Computed values

- amorphous HfO2 surface with an OH density of 6.7 nm⁻², reaction [C8H11O2Si]* + HfCp(NMe2)3 → NMe2* + [C8H11O2Si]Hf(C5H5)(NMe2)2* (HfCp(NMe2)3 = (cyclopentadienyl)tris(dimethylamido)hafnium) at a full inhibitor layer of trimethoxy(phenyl)silane (bound by SiPh(OMe)3 + H* → SiC8H11O2* + CH4O; 2.5 per nm²), 1.19 nm² supercell: optB88-vdW//r2SCAN+rVV10 (remark: not checked against measurements; from a constrained structure, not a true saddle; one patch of a glass that a learned potential made) energy of the transition state with respect to the separated reactants 3.05 eV, activation energy E_a referenced to the adsorbed state 4.12 eV
- amorphous SiO2 surface with an OH density of 4.1 nm⁻², reaction O-[C10H23Si]* + HfCl4 → O-HfCl3* + [C10H23Si]Cl at a full inhibitor layer of (dimethylamino)dimethyl(octyl)silane (bound by SiMe2(nOct)(NMe2) + H* → SiC10H23* + C2H7N; 2.8 per nm²), lateral cell area 1.45 nm², under 10 Pa of gas: transition-state theory on ωB97M-V//r2SCAN+rVV10 (remark: not checked against measurements; an unconfirmed saddle; one patch of a glass that a learned potential made; the slab has a lower form; with estimated vibrations) log10(net TOF / s⁻¹) at 150 °C, without competing reactions -15.6, log10(net TOF / s⁻¹) at 250 °C, without competing reactions -12.9, log10(net TOF / s⁻¹) at 350 °C, without competing reactions -10.9
- TiN(100) (clean surface), reaction [C4H9S]* + WOCl4 → Cl* + [C4H9S]WOCl3 at a full inhibitor layer of butanethiol (bound by BuSH → C4H9S* + ½ H2; 5.6 per nm²), 1.78 nm² supercell: optB88-vdW//r2SCAN+rVV10 (remark: not checked against measurements; other bonds change too; the reference layer relaxed to a lower form) ΔE_rxn (separated reactants → separated products) 0.76 eV
- clean (110) surface of tungsten, tetrakis(dimethylamido)hafnium adsorbed on a full inhibitor layer of (3-aminopropyl)triethoxysilane (bound by APTES → SiC7H18NO2* + C2H5O*; 1.3 per nm²), less one molecule per cell,, lateral cell area 1.48 nm², under 10 Pa of gas: transition-state theory on optB88-vdW//r2SCAN+rVV10 (remark: not checked against measurements; the inhibitors move aside, over an unknown barrier; with estimated vibrations) log10 of the equilibrium fractional coverage by the intact molecule at 250 °C, ignoring reactions 0.0
- clean (0001) surface of ruthenium, (tert-butylimido)tris(dimethylamido)tantalum adsorbed on a full inhibitor layer of (dimethylamino)trimethylsilane (bound by SiMe3(NMe2) → SiC5H14N* + ½ H2; 1.9 per nm²), 1.57 nm² supercell: transition-state theory on r2SCAN+rVV10 (remark: not checked against measurements; with estimated vibrations) decadic logarithm of the molecular desorption rate constant in s⁻¹ at 150 °C 11.9